[HSE] orthorhombic barium iridium oxide BaIrO2 (Cmcm): calculated E_g = 0.0 eV
[HSEsol] Fe5Si (Cmmm), (010) surface, 11.8 Å film: calculated E_g = 0.0 eV
[GGA-PBEsol] Mg5Cu, (10-10) film, about 9 Å thick ({11-20} on the underlying hexagonal axes): calculated E_g = 0.0 eV
[r²SCAN+SOC] tetragonal La2IrPd intermetallic (P4/mmm), (110) surface, 10.1-Å-thick slab: calculated E_g = 0.0 eV
[HSE] hexagonal Sc3RhAl3Sn2 intermetallic (P-62m), (10-10) surface, 6.0-Å-thick slab: calculated E_g = 0.0 eV
[r²SCAN] tetragonal Ti3Fe2Ga intermetallic (P4/mmm), (110) surface, 4.1-Å-thick slab: calculated E_g = 0.0 eV
[rVV10] LiH4AsCO3 (P21/c): calculated E_g = 4.0 eV
[HSE] orthorhombic PtPd2Cu intermetallic (Cmcm): calculated E_g = 0.0 eV
[HSE] Sn4SeS3Te4 (Cm): calculated E_g = 0.0 eV
[LDA] monoclinic silicon(IV) sulfide (SiS2) (C2/c): calculated E_g = 2.5 eV
[r²SCAN-L] rhombohedral Ni2CuAl4 intermetallic (R-3m), (11-20) surface, 10.1-Å-thick slab: calculated E_g = 0.0 eV
[GGA-PBEsol] IrIn2O6 (P42/mnm): calculated E_g = 0.0 eV